Calculated properties

| crystal | space group | theory | result |
|---|---|---|---|
| cubic AgCuScY | No. 216 | DFT-PBEsol | calculated band gap 0.00 eV |
| tetragonal ordered In0.4Ga0.2Al0.4N | No. 119 | optB86b-vdW | hole mass (harmonic mean over directions) 0.354 m_e |